* trigonal In2AlSb3 (indium aluminum antimonide) (#156), (11-20)-oriented surface, slab thickness = 6.7 Å: HSEsol ionization potential 5.14 eV
* hexagonal Sn (#194), (0001)-oriented surface, H-capped slab of thickness 3.8 Å: r2SCAN ionization potential 5.06 eV
* orthorhombic SiO2 (#20), (110)-oriented surface, slab thickness = 12.9 Å: PBEsol ionization potential 6.83 eV; vs measured: SiO2 (amorphous): ionisation energy 9.4 eV
* trigonal ordered In0.5Al0.5P0.5Sb0.5 (#156), (11-20)-oriented surface, slab thickness = 6.5 Å: HSEsol ionization potential 5.61 eV
* Ga2AlAsSb2 (P3m1), (11-20) surface, 4.2 Å film: HSE06 ionization potential 5.51 eV
* tetragonal scheelite BiVO4, (001)-oriented surface, slab thickness = 5.9 Å: PBE ionization potential 7.31 eV
* InSb (indium antimonide), (110)-oriented surface, slab thickness = 7.0 Å: PBE+D3 ionization potential 4.60 eV; vs measured: ionisation energy 4.77 eV (single crystal, (110) face, photoelectric threshold)
* BaSrO4 (Pmn21), (100) surface, 10.1 Å film: PBE+D3(BJ) ionization potential 3.39 eV
* 4H-PbI2, 2D form, 3 monolayers: HSE06@PBE ionization potential 6.58 eV
* tetragonal ordered Rb0.5Na0.5F (#123), (110)-oriented surface, slab thickness = 5.3 Å: HSE06@PBE ionization potential 7.16 eV
* CsI, (110) film, about 11 Å thick, with Rb for the outermost Cs: HSEsol ionization potential 6.06 eV
* orthorhombic MgSiSb2 (#33), (010)-oriented surface, slab thickness = 9.0 Å: PBE ionization potential 4.91 eV